Computed values

In₃GaSe₃S (No. 156); GW (G₀W₀@PBE); calculated band gap: 1.02 eV